Sr4HgSn2 intermetallic (R-3m, #166) | DFT (r2SCAN) | nearest neighbours (Sr–Hg): 3.45 Å | nearest neighbours (Sr–Sn): 3.46 Å
Fr3TeF8 (I-42m, #121) | DFT (r2SCAN) | nearest neighbours (Te–F): 2.07 Å | nearest neighbours (Fr–F): 3.01 Å
Ni2FeAl intermetallic (I4/mmm, #139) | DFT (r2SCAN) | nearest neighbours (Ni–Al): 2.48 Å | nearest neighbours (Ni–Fe): 2.48 Å
rubidium barium actinium fluoride Rb2BaAcF8 (I-4m2, #119) | DFT (r2SCAN) | nearest neighbours (Ac–F): 2.51 Å | nearest neighbours (Ba–F): 2.67 Å | nearest neighbours (Rb–F): 2.85 Å
manganese indium nitride Mn7InN2 (P4/mmm, #123) | DFT (r2SCAN) | nearest neighbours (Mn–N): 1.97 Å | nearest neighbours (Mn–Mn): 2.76 Å | nearest neighbours (Mn–In): 2.85 Å
copper gold antimonide CuAu6Sb (P4/mmm, #123) | DFT (r2SCAN) | nearest neighbours (Au–Au): 2.83 Å | nearest neighbours (Cu–Au): 2.83 Å | nearest neighbours (Au–Sb): 2.87 Å
Ti5MnRu6 intermetallic (Immm, #71) | DFT (r2SCAN) | nearest neighbours (Ti–Ru): 2.61 Å | nearest neighbours (Mn–Ru): 2.67 Å
Nb13Pd3 (Amm2) | DFT (r2SCAN) | nearest neighbours (Nb–Pd): 2.74 Å | nearest neighbours (Nb–Nb): 2.75 Å
CdMnH2F8 (C2/m) | r2SCAN+U+rVV10 | nearest neighbours (H–F): 0.99 Å | nearest neighbours (Mn–F): 1.80 Å | nearest neighbours (Cd–F): 2.23 Å
CaCrB3O7 (Cmme, #67) | r2SCAN+U | nearest neighbours (B–O): 1.39 Å | nearest neighbours (Cr–O): 1.93 Å | nearest neighbours (Ca–O): 2.45 Å
Pd8Si2P (C2/m, #12) | DFT (r2SCAN) | nearest neighbours (Pd–Si): 2.32 Å | nearest neighbours (Pd–P): 2.44 Å
PuRh2Si2 (I4/mmm) | DFT (r2SCAN) | nearest neighbours (Rh–Si): 2.39 Å | nearest neighbours (Pu–Si): 3.12 Å